We ran PET-OMat-S (machine-learned potential) on Fe3Ni5Pt8 in Amm2 and found that its formation energy from the elements is -0.16 eV/atom.
We ran DFT-PBEsol on W4VN5 in I4/m (pressurized to 1.5 GPa) and found that its volume change is -0.432 %.
When Cs2AgAlBr6 in Fm-3m is calculated with DFT-PBE, the ρ_calc is 4.460 g/cm³, the mean nearest-neighbor separation is 2.856 angstrom, the length of lattice vector a is 10.94 angstrom and the mean bond length between the Al site and its 6 nearest neighbours is 2.558 angstrom.
When MgGeAs2 in P3m1 is calculated with DFT-r2SCAN, the formation energy from the elements is -0.23 eV/atom.